Simulation summary

When a CoTeO3(001) slab (Pnma) (5.3 Å thick film) is calculated with HSE06 (remark: not the ground state), the CBM depth below vacuum is 2.77 eV.

When a Cs3BAs2(110) slab (C2/c) (13.5 Å thick film) is calculated with HSE06, the CBM depth below vacuum is 1.09 eV.

When a 2D form of PbCdSn2S4 (Pm) (number of layers: 2) is calculated with rVV10 (remark: doubtful: this method may have relaxed the cell to another structure than the given one), the CBM depth below vacuum is 3.42 eV.

When a CaLaPTe(11-20) slab (R3m) (19.5 Å thick film) is calculated with HSE12, the CBM depth below vacuum is 2.95 eV.

We ran r²SCAN on a 2D form of NbS2H (R3m) (number of layers: 2) and found that its CBM depth below vacuum is 4.29 eV.

When an AuAsTe(010) slab (Pnma) (9.0 Å thick film) is calculated with mBEEF, the CBM depth below vacuum is 4.97 eV.

When the (11-20) surface of Sc4C2SSe (P-6m2) (3.4 Å film) is calculated with r2SCAN+SOC, the CBM depth below vacuum is 2.79 eV.

We ran r²SCAN on a KLi2AcBi2(11-20) slab (P-3m1) (9.8 Å thick film) and found that its CBM depth below vacuum is 2.52 eV.

We ran HISS on the (100) surface of Cd3Hg2S4Se (I-4m2) (4.2 Å film) and found that its CBM depth below vacuum is 3.67 eV.

When a MgPtO3(11-20) slab (R3c) (7.7 Å thick film) is calculated with BEEF-vdW, the CBM depth below vacuum is 6.31 eV.

We ran MS2 on the (11-20) surface of CdS (R3m) (8.2 Å film) and found that its CBM depth below vacuum is 4.07 eV. Experimentally, CdS (P63mc) has an electron affinity of 4.5 eV (approximate value).

When a NaNiO2(010) slab (P21/c) (9.0 Å thick film) is calculated with r2SCAN+rVV10, the CBM depth below vacuum is 3.90 eV.